First-principles data

compound & functional & remark & result \\
\hline
P21/c TlAsS2(001)/C2/m Ga2O3(100) interface & r2SCAN+rVV10 & - & ideal work of separation 0.451 J m-2; minimum atom–atom distance between film and substrate 2.67 Å; interface dipole -0.982 eV \\
R-3m Ba2NF(0001)/F-43m InP(111)A interface, fit 4 & r2SCAN+rVV10 & - & ideal work of separation 0.796 J m-2; minimum atom–atom distance between film and substrate 2.19 Å; interface dipole -1.26 eV \\
I4/mmm Ba4As2O(001) on R-3m NaYS2(0001), fit 2 & r2SCAN+rVV10 & - & ideal work of separation 0.902 J m-2; minimum atom–atom distance between film and substrate 2.70 Å; interface dipole 2.45 eV \\
P63/mmc Tc(10-11) on F-43m LiZnN(110) & r2SCAN+rVV10 & this method failed a lab check: work of separation & ideal work of separation 3.12 J m-2 \\
I-42m NiSi3P4(102) on P42/nmc HfO2(100) & r2SCAN+rVV10 & - & ideal work of separation 1.55 J m-2; minimum atom–atom distance between film and substrate 1.67 Å; interface dipole 3.15 eV \\
Nb(110)/TaN-terminated Ta2N(11−21) interface & r2SCAN+rVV10 & - & ideal work of separation 4.21 J m-2; adhesion work (no more than twice the surface energy of the metal) 4.21 J m-2; θc 45.6 °; interfacial distance 2.19 Å \\
Fm-3m Al(111)/I41/amd GdVO4(100) interface & r2SCAN+rVV10 & this method failed a lab check: work of separation & ideal work of separation 0.837 J m-2 \\
F-43m ZnS(110)/Pnma YCuS2(100) interface & r2SCAN+rVV10 & - & ideal work of separation 0.291 J m-2; minimum atom–atom distance between film and substrate 2.34 Å; interface dipole -0.00508 eV \\
R-3m Bi4Se3(0001) on P63/mmc C(0001) & r2SCAN+rVV10 & - & ideal work of separation 0.300 J m-2; minimum atom–atom distance between film and substrate 3.84 Å; Φ(film) − Φ(substrate) 0.112 eV \\
Pbcn FeAl3Si2(001)/P63/mmc Ru(10-10) interface, fit 2 & r2SCAN+rVV10 & - & ideal work of separation 5.14 J m-2; minimum atom–atom distance between film and substrate 2.31 Å; Φ(film) − Φ(substrate) -0.205 eV \\
P-3m1 Nd2O2Se(0001)/P4/mmm K2PdCl4(100) interface, fit 2 & r2SCAN+rVV10 & - & ideal work of separation 0.252 J m-2; minimum atom–atom distance between film and substrate 2.44 Å; interface dipole 1.86 eV \\
Fm-3m CoSi2(111) on Pmc21 ScAlN2(110) [wurtzite (10-10)] & r2SCAN+rVV10 & this method failed a lab check: work of separation & ideal work of separation 1.92 J m-2 \\
Im-3m Ra(110)/Fm-3m TaN(100) interface & r2SCAN+rVV10 & - & ideal work of separation 1.01 J m-2; minimum atom–atom distance between film and substrate 2.85 Å; Φ(film) − Φ(substrate) -0.678 eV \\
P213 RhSi(100)/Pnma GeSe(100) interface & r2SCAN+rVV10 & this method failed a lab check: work of separation & ideal work of separation 0.998 J m-2 \\
P4/mmm MnIr(110)/Pm-3m FeNi3(110) interface & r2SCAN+rVV10 & - & ideal work of separation 4.40 J m-2; minimum atom–atom distance between film and substrate 2.25 Å; Φ(film) − Φ(substrate) 0.494 eV \\
Pm-3m LuPd(110)/Pnma SrSnO3(001) interface & r2SCAN+rVV10 & this method failed a lab check: work of separation & ideal work of separation 3.48 J m-2 \\
R-3m NaHoS2(10-14)/I-42d CuInS2(110) interface, fit 2 & r2SCAN+rVV10 & - & ideal work of separation 0.741 J m-2; minimum atom–atom distance between film and substrate 2.34 Å; interface dipole -1.37 eV \\
R-3m PtCoO2(0001)/P21/c Pt5Se4(001) interface & r2SCAN+rVV10 & - & ideal work of separation 3.18 J m-2; minimum atom–atom distance between film and substrate 2.38 Å; Φ(film) − Φ(substrate) 0.117 eV \\
Im-3m Fe(110)/Fm-3m NiSi2(111) interface & r2SCAN+rVV10 & - & ideal work of separation 3.50 J m-2; minimum atom–atom distance between film and substrate 2.26 Å; Φ(film) − Φ(substrate) 0.350 eV \\
P42/mnm SnO2(100)/P42/m PdS(110) interface, fit 2 & r2SCAN+rVV10 & - & ideal work of separation 0.764 J m-2; minimum atom–atom distance between film and substrate 2.11 Å; interface dipole 0.662 eV \\
P-4m2 InGaP2(112) [zincblende (110)]/Pm-3m BaSnO3(110) interface, fit 3 & r2SCAN+rVV10 & - & ideal work of separation 1.37 J m-2; minimum atom–atom distance between film and substrate 1.94 Å; interface dipole 0.989 eV \\
R-3m PdCoO2(0001)/P42/mnm SnO2(101) interface & r2SCAN+rVV10 & this method failed a lab check: work of separation & ideal work of separation 3.23 J m-2 \\
P-4m2 InGaSb2(100) [zincblende (110)]/Pnma MoO3(100) interface & r2SCAN+rVV10 & - & ideal work of separation 0.363 J m-2; minimum atom–atom distance between film and substrate 1.85 Å; interface dipole -2.44 eV \\
Fm-3m Ir(111)/I4/mmm In(001) interface & r2SCAN+rVV10 & - & ideal work of separation 3.16 J m-2; minimum atom–atom distance between film and substrate 2.67 Å; Φ(film) − Φ(substrate) 1.50 eV \\